formula  space group  functional  long-wavelength refractive index  high-frequency dielectric constant ε∞  refractive index n (λ = 589 nm)  static electronic birefringence  optical birefringence at 589 nm  photon energy hν at the 1 per micron onset of direct absorption [eV]
monoclinic Li2NpSn3Se6  C2/m  r2SCAN+rVV10 shifted to the HSE06 gap  3.35  11.2  3.21  0.237  0.211  1.23